Simulation summary

Formula	Space group	System	Method	Remark	Result
copper indium telluride	I-42d	+3.6% shear deformation between [110] and [001]	PBEsol	without LO-TO splitting	highest Γ-point phonon frequency 181 cm^-1
NbWTiO9	P3m1	-	HSE06	doubtful	calculated energy band gap 1.35 eV
AlB2N2P	I-4m2	+3% uniaxial strain along [001], other dimensions held	r2SCAN	-	calculated min. direct gap 1.564 eV
Ra3Sr3Se2O4	P-1	in the unit cell of Ra3Sr3S2O4	r2SCAN+rVV10	-	calculated energy band gap 2.20 eV